Simulation summary

TlCu2Se2 (I4/mmm, tetragonal) (at the r2SCAN equilibrium geometry) was studied in HSE06, where its ballistic conductance per area (across the (001) plane) equals 0.156 ×10¹⁵ S/m², its ballistic conductance per area (across the (100) plane) equals 0.391 ×10¹⁵ S/m², its ballistic conductance per area (across the (110) plane) equals 0.384 ×10¹⁵ S/m², its ballistic conductance per area (across the (101) plane) equals 0.380 ×10¹⁵ S/m² and its ballistic conductance per area (across the (111) plane) equals 0.380 ×10¹⁵ S/m².
Within r2SCAN with spin–orbit coupling, La2Al3Ge4 (Cmce) (r2SCAN structure, axes a < c < b) is found to have a ballistic conductance per area (across the (001) plane) of 0.220 ×10¹⁵ S/m², a ballistic conductance per area (across the (100) plane) of 0.340 ×10¹⁵ S/m², a ballistic conductance per area (across the (010) plane) of 0.168 ×10¹⁵ S/m², a ballistic conductance per area (across the (110) plane) of 0.328 ×10¹⁵ S/m², a ballistic conductance per area (across the (101) plane) of 0.321 ×10¹⁵ S/m² and a ballistic conductance per area (across the (011) plane) of 0.206 ×10¹⁵ S/m².
LaNiIn4 (Cmcm, orthorhombic) (at the r2SCAN equilibrium geometry, lattice constants ordered a < c < b) was studied in PBEsol, where its ballistic conductance per area (across the (001) plane) equals 0.421 ×10¹⁵ S/m², its ballistic conductance per area (across the (100) plane) equals 0.447 ×10¹⁵ S/m², its ballistic conductance per area (across the (010) plane) equals 0.313 ×10¹⁵ S/m², its ballistic conductance per area (across the (110) plane) equals 0.439 ×10¹⁵ S/m², its ballistic conductance per area (across the (101) plane) equals 0.435 ×10¹⁵ S/m² and its ballistic conductance per area (across the (011) plane) equals 0.402 ×10¹⁵ S/m².
Within HSE06, V3B4 (Immm, orthorhombic) (crystal structure from r²SCAN, cell edges a, b, c in order of increasing length) is found to have a ballistic conductance per area (across the (111) plane) of 0.767 ×10¹⁵ S/m².
YAuAl (Pnma, orthorhombic) (geometry optimized at the r²SCAN level, axis convention b < a < c) was studied in HSE06, where its ballistic conductance per area (across the (111) plane) equals 0.472 ×10¹⁵ S/m².
Within RPBE, NiB (Cmcm) (remark: not checked against measurements) is found to have a ballistic conductance per area (across the (001) plane) of 0.808 ×10¹⁵ S/m², a ballistic conductance per area (across the (100) plane) of 0.562 ×10¹⁵ S/m², a ballistic conductance per area (across the (010) plane) of 0.678 ×10¹⁵ S/m², a ballistic conductance per area (across the (110) plane) of 0.581 ×10¹⁵ S/m², a ballistic conductance per area (across the (101) plane) of 0.651 ×10¹⁵ S/m² and a ballistic conductance per area (across the (011) plane) of 0.760 ×10¹⁵ S/m².
Within HSE06, KAu5 (P6/mmm, hexagonal) (at the r2SCAN equilibrium geometry) is found to have a ballistic conductance per area (across the (0001) plane) of 0.498 ×10¹⁵ S/m², a ballistic conductance per area (across the (10-10) plane) of 0.369 ×10¹⁵ S/m², a ballistic conductance per area (across the (11-20) plane) of 0.374 ×10¹⁵ S/m² and a ballistic conductance per area (across the (10-11) plane) of 0.477 ×10¹⁵ S/m².
Within LAK, L21 ScPt2In (at the r2SCAN equilibrium geometry) (remark: the lattice has imaginary phonons at 295 K in one or more functionals) is found to have a ballistic conductance per area (across the (001) plane) of 0.722 ×10¹⁵ S/m², a ballistic conductance per area (across the (110) plane) of 0.796 ×10¹⁵ S/m² and a ballistic conductance per area (across the (111) plane) of 0.844 ×10¹⁵ S/m².
Within LAK, fcc Au (at the r2SCAN equilibrium geometry) is found to have a ballistic conductance per area (across the (001) plane) of 0.870 ×10¹⁵ S/m², a ballistic conductance per area (across the (110) plane) of 0.905 ×10¹⁵ S/m² and a ballistic conductance per area (across the (111) plane) of 0.850 ×10¹⁵ S/m².
Within HSE06, La5RuPb3 (P6_3/mcm, hexagonal) (at the r2SCAN equilibrium geometry) is found to have a ballistic conductance per area (across the (0001) plane) of 0.304 ×10¹⁵ S/m², a ballistic conductance per area (across the (10-10) plane) of 0.131 ×10¹⁵ S/m², a ballistic conductance per area (across the (11-20) plane) of 0.133 ×10¹⁵ S/m² and a ballistic conductance per area (across the (10-11) plane) of 0.246 ×10¹⁵ S/m².
La2RhSi3 (P6/mmm, hexagonal) (at the r2SCAN equilibrium geometry) was studied in HSE06, where its ballistic conductance per area (across the (0001) plane) equals 0.263 ×10¹⁵ S/m², its ballistic conductance per area (across the (10-10) plane) equals 0.203 ×10¹⁵ S/m², its ballistic conductance per area (across the (11-20) plane) equals 0.206 ×10¹⁵ S/m² and its ballistic conductance per area (across the (10-11) plane) equals 0.258 ×10¹⁵ S/m².
Within r2SCAN with spin–orbit coupling, MAX-phase Ti2GeC (at the r2SCAN equilibrium geometry) is found to have a ballistic conductance per area (across the (0001) plane) of 0.458 ×10¹⁵ S/m², a ballistic conductance per area (across the (10-10) plane) of 0.609 ×10¹⁵ S/m², a ballistic conductance per area (across the (11-20) plane) of 0.613 ×10¹⁵ S/m² and a ballistic conductance per area (across the (10-11) plane) of 0.616 ×10¹⁵ S/m².
Au2Ga (Cmc2_1, orthorhombic) (at the r2SCAN equilibrium geometry, lattice constants ordered a < c < b) was studied in PBEsol, where its ballistic conductance per area (across the (111) plane) equals 0.312 ×10¹⁵ S/m².
Within HSE06, orthorhombic BaNi2P4 (crystal structure from r²SCAN, cell edges a, b, c in order of increasing length) is found to have a ballistic conductance per area (across the (111) plane) of 0.278 ×10¹⁵ S/m².
Within r2SCAN with spin–orbit coupling, D022 NbPd3 (I4/mmm, tetragonal) (remark: not checked against measurements) is found to have a ballistic conductance per area (across the (001) plane) of 0.451 ×10¹⁵ S/m², a ballistic conductance per area (across the (100) plane) of 0.586 ×10¹⁵ S/m², a ballistic conductance per area (across the (110) plane) of 0.628 ×10¹⁵ S/m², a ballistic conductance per area (across the (101) plane) of 0.559 ×10¹⁵ S/m², a ballistic conductance per area (across the (111) plane) of 0.609 ×10¹⁵ S/m² and a ballistic conductance per area (mean over all planes) of 0.556 ×10¹⁵ S/m².
Within r2SCAN with spin–orbit coupling, YPdPb (P-62m) (r2SCAN structure) is found to have a ballistic conductance per area (across the (0001) plane) of 0.428 ×10¹⁵ S/m², a ballistic conductance per area (across the (10-10) plane) of 0.158 ×10¹⁵ S/m², a ballistic conductance per area (across the (11-20) plane) of 0.155 ×10¹⁵ S/m² and a ballistic conductance per area (across the (10-11) plane) of 0.379 ×10¹⁵ S/m².
Within HSE06, SrMgIn3 (I-4m2) (r2SCAN structure) is found to have a ballistic conductance per area (across the (001) plane) of 0.208 ×10¹⁵ S/m², a ballistic conductance per area (across the (100) plane) of 0.325 ×10¹⁵ S/m², a ballistic conductance per area (across the (110) plane) of 0.357 ×10¹⁵ S/m², a ballistic conductance per area (across the (101) plane) of 0.314 ×10¹⁵ S/m² and a ballistic conductance per area (across the (111) plane) of 0.347 ×10¹⁵ S/m².
Within PBEsol, Ca3Hg2 (P4/mbm) (r2SCAN structure) is found to have a ballistic conductance per area (across the (001) plane) of 0.435 ×10¹⁵ S/m², a ballistic conductance per area (across the (100) plane) of 0.397 ×10¹⁵ S/m², a ballistic conductance per area (across the (110) plane) of 0.412 ×10¹⁵ S/m², a ballistic conductance per area (across the (101) plane) of 0.461 ×10¹⁵ S/m² and a ballistic conductance per area (across the (111) plane) of 0.471 ×10¹⁵ S/m².
Within LAK, LuNiAl4 (Cmcm, orthorhombic) (at the r2SCAN equilibrium geometry, lattice constants ordered a < c < b) is found to have a ballistic conductance per area (across the (001) plane) of 0.511 ×10¹⁵ S/m², a ballistic conductance per area (across the (100) plane) of 0.556 ×10¹⁵ S/m², a ballistic conductance per area (across the (010) plane) of 0.287 ×10¹⁵ S/m², a ballistic conductance per area (across the (110) plane) of 0.542 ×10¹⁵ S/m², a ballistic conductance per area (across the (101) plane) of 0.554 ×10¹⁵ S/m² and a ballistic conductance per area (across the (011) plane) of 0.479 ×10¹⁵ S/m².
delta-Pd2Al3 (P-3m1, trigonal) was studied in r2SCAN (remark: not checked against measurements), where its ballistic conductance per area (across the (0001) plane) equals 0.433 ×10¹⁵ S/m², its ballistic conductance per area (across the (10-10) plane) equals 0.551 ×10¹⁵ S/m², its ballistic conductance per area (across the (11-20) plane) equals 0.543 ×10¹⁵ S/m², its ballistic conductance per area (across the (10-11) plane) equals 0.522 ×10¹⁵ S/m² and its ballistic conductance per area (mean over all planes) equals 0.514 ×10¹⁵ S/m².
MnP-type IrSi (Pnma, orthorhombic) (geometry optimized at the r²SCAN level, axis convention b < a < c) was studied in r2SCAN (remark: the lattice has imaginary phonons at 295 K in one or more functionals), where its ballistic conductance per area (across the (001) plane) equals 0.320 ×10¹⁵ S/m², its ballistic conductance per area (across the (100) plane) equals 0.191 ×10¹⁵ S/m², its ballistic conductance per area (across the (010) plane) equals 0.694 ×10¹⁵ S/m², its ballistic conductance per area (across the (110) plane) equals 0.606 ×10¹⁵ S/m², its ballistic conductance per area (across the (101) plane) equals 0.246 ×10¹⁵ S/m² and its ballistic conductance per area (across the (011) plane) equals 0.643 ×10¹⁵ S/m².
Within PBEsol, BaPd2Sb2 (I4/mmm, tetragonal) (at the r2SCAN equilibrium geometry) (remark: without dispersion, so weakly bound layers or chains may lie too far apart) is found to have a ballistic conductance per area (across the (001) plane) of 0.524 ×10¹⁵ S/m², a ballistic conductance per area (across the (100) plane) of 0.431 ×10¹⁵ S/m², a ballistic conductance per area (across the (110) plane) of 0.422 ×10¹⁵ S/m², a ballistic conductance per area (across the (101) plane) of 0.450 ×10¹⁵ S/m² and a ballistic conductance per area (across the (111) plane) of 0.438 ×10¹⁵ S/m².
bcc Mo was studied in RPBE (remark: not checked against measurements), where its ballistic conductance per area (across the (001) plane) equals 1.24 ×10¹⁵ S/m², its ballistic conductance per area (across the (110) plane) equals 1.16 ×10¹⁵ S/m², its ballistic conductance per area (across the (111) plane) equals 1.22 ×10¹⁵ S/m² and its ballistic conductance per area (mean over all planes) equals 1.21 ×10¹⁵ S/m².
LuAu4 (I4/m) (r2SCAN structure) was studied in r2SCAN, where its ballistic conductance per area (across the (001) plane) equals 0.444 ×10¹⁵ S/m², its ballistic conductance per area (across the (100) plane) equals 0.443 ×10¹⁵ S/m², its ballistic conductance per area (across the (110) plane) equals 0.450 ×10¹⁵ S/m², its ballistic conductance per area (across the (101) plane) equals 0.470 ×10¹⁵ S/m² and its ballistic conductance per area (across the (111) plane) equals 0.475 ×10¹⁵ S/m².
Within r2SCAN, B19 WIr (Pmma) (remark: not checked against measurements) is found to have a ballistic conductance per area (across the (111) plane) of 1.03 ×10¹⁵ S/m² and a ballistic conductance per area (mean over all planes) of 0.994 ×10¹⁵ S/m².
Within PBEsol, Ca2N (R-3m, rhombohedral) (at the r2SCAN equilibrium geometry) (remark: without dispersion, so weakly bound layers or chains may lie too far apart) is found to have a ballistic conductance per area (across the (0001) plane) of 0.0819 ×10¹⁵ S/m², a ballistic conductance per area (across the (10-10) plane) of 0.288 ×10¹⁵ S/m², a ballistic conductance per area (across the (11-20) plane) of 0.290 ×10¹⁵ S/m² and a ballistic conductance per area (across the (10-11) plane) of 0.286 ×10¹⁵ S/m².
Within r2SCAN with spin–orbit coupling, Re2P (Pnma, orthorhombic) (geometry optimized at the r²SCAN level, axis convention b < a < c) is found to have a ballistic conductance per area (across the (001) plane) of 0.538 ×10¹⁵ S/m², a ballistic conductance per area (across the (100) plane) of 0.499 ×10¹⁵ S/m², a ballistic conductance per area (across the (010) plane) of 0.536 ×10¹⁵ S/m², a ballistic conductance per area (across the (110) plane) of 0.519 ×10¹⁵ S/m², a ballistic conductance per area (across the (101) plane) of 0.515 ×10¹⁵ S/m² and a ballistic conductance per area (across the (011) plane) of 0.550 ×10¹⁵ S/m².
Within PBEsol, NbBe2 (Fd-3m, cubic) (at the r2SCAN equilibrium geometry) is found to have a ballistic conductance per area (across the (001) plane) of 0.402 ×10¹⁵ S/m², a ballistic conductance per area (across the (110) plane) of 0.408 ×10¹⁵ S/m² and a ballistic conductance per area (across the (111) plane) of 0.412 ×10¹⁵ S/m².
Within HSE06, La2Au (Pnma, orthorhombic) (geometry optimized at the r²SCAN level, axis convention b < a < c) is found to have a ballistic conductance per area (across the (001) plane) of 0.242 ×10¹⁵ S/m², a ballistic conductance per area (across the (100) plane) of 0.381 ×10¹⁵ S/m², a ballistic conductance per area (across the (010) plane) of 0.404 ×10¹⁵ S/m², a ballistic conductance per area (across the (110) plane) of 0.415 ×10¹⁵ S/m², a ballistic conductance per area (across the (101) plane) of 0.344 ×10¹⁵ S/m² and a ballistic conductance per area (across the (011) plane) of 0.386 ×10¹⁵ S/m².
Within HSE06, AuCd-type MoPt (remark: not checked against measurements) is found to have a ballistic conductance per area (across the (001) plane) of 0.366 ×10¹⁵ S/m², a ballistic conductance per area (across the (100) plane) of 0.677 ×10¹⁵ S/m², a ballistic conductance per area (across the (010) plane) of 0.777 ×10¹⁵ S/m², a ballistic conductance per area (across the (110) plane) of 0.825 ×10¹⁵ S/m², a ballistic conductance per area (across the (101) plane) of 0.576 ×10¹⁵ S/m² and a ballistic conductance per area (across the (011) plane) of 0.728 ×10¹⁵ S/m².
YMgGa (P-62m) (r2SCAN structure) was studied in r2SCAN with spin–orbit coupling, where its ballistic conductance per area (across the (0001) plane) equals 0.101 ×10¹⁵ S/m², its ballistic conductance per area (across the (10-10) plane) equals 0.0491 ×10¹⁵ S/m², its ballistic conductance per area (across the (11-20) plane) equals 0.0480 ×10¹⁵ S/m² and its ballistic conductance per area (across the (10-11) plane) equals 0.0896 ×10¹⁵ S/m².
Y2RhSi3 (P6_3/mmc, hexagonal) (at the r2SCAN equilibrium geometry) was studied in r2SCAN, where its ballistic conductance per area (across the (0001) plane) equals 0.265 ×10¹⁵ S/m², its ballistic conductance per area (across the (10-10) plane) equals 0.227 ×10¹⁵ S/m², its ballistic conductance per area (across the (11-20) plane) equals 0.225 ×10¹⁵ S/m² and its ballistic conductance per area (across the (10-11) plane) equals 0.253 ×10¹⁵ S/m².